DFT results

Calculations on one Kr atom in amorphous MgSiO3 (at one cell's bottleneck, in a ring of 3 Mg, 2 Si and 5 O atoms, centred 1.49 Å from the nearest atom of the undisturbed glass, closest contact Kr to O 2.55 Å) with r²SCAN+rVV10 (remark: not checked against measurements; a learned potential made the glass; bonds of the glass change; one of the path's saddles is unconfirmed, so the barrier may be too low; a lower path may be missing) yield a barrier to permeation (highest point of the easiest path through the glass, relative to the free gas) of 4.40 eV, a barrier to diffusion (highest point of the easiest path through the glass, relative to the lowest site) of 3.77 eV and a zero-point correction to the barrier to permeation of 0.03 eV.